the first intermediate in the aqueous cleavage of the Si-Si bond of SiH2-Si on an edge of a ten-atom cage cut from silicon and capped with H, as on a (100) face (a cluster model of silicon) by HF2⁻ with NH4⁺, 3 further explicit waters, etchant at 1 mol/L, its parts already together, associative path; at this point: adduct | ωB97M-V/SMD//B3LYP-D4 | Si-Si Wiberg bond order (bond to the leaving group) 0.76 | partial charge on the central Si from IAO population analysis 0.57 e | IAO partial charge of the leaving silicon atom -0.12 e | new-bond Si–F Wiberg index 0.30
second transition state in the aqueous cleavage of the Si-Si bond of Si(NH2)3-SiH3 (a cluster model of silicon-rich nitride) by HF2⁻, 3 further explicit waters, etchant at 1 mol/L, associative path; at this point: Si-F forms | ωB97M-V/SMD//B3LYP-D4 | Si-Si Wiberg bond order (bond to the leaving group) 0.88 | partial charge on the central Si from IAO population analysis 1.43 e | IAO partial charge of the leaving silicon atom 0.30 e | Wiberg bond index of the forming Si–F bond 0.16